Calculated properties

At the DFT-PBEsol level, Ta2MoCo9 in R-3m (+0.8% uniaxial strain along [0001]) shows a lattice constant a of 5.054 Å, a lattice constant c of 18.57 Å, a density of 11.99 g/cm³, a mean distance to the nearest neighbour of 2.455 Å, a shortest distance from Mo to its first shell of neighbours of 2.527 Å and a longest distance from Mo to its first shell of neighbours of 2.536 Å.
According to DFT-PBE, GeHfNiSi in Pm (-1.2% (001) biaxial strain) has a lattice constant a of 6.054 Å, a lattice constant b of 3.031 Å, a lattice constant c of 6.815 Å, a density of 8.974 g/cm³, a mean distance to the nearest neighbour of 2.463 Å and a shortest distance from Si to its first shell of neighbours of 2.303 Å.